First-principles data

According to DFT (r2SCAN), grain-boundary Au in fcc Cu, S11 (113)[1-10] symmetric tilt boundary (most open Cu substitutional site, solute coverage 1/0.85 nm⁻²) (remark: this method missed its lab check) has an E_seg relative to a substitutional site in bulk Cu (negative if bound) of -0.26 eV.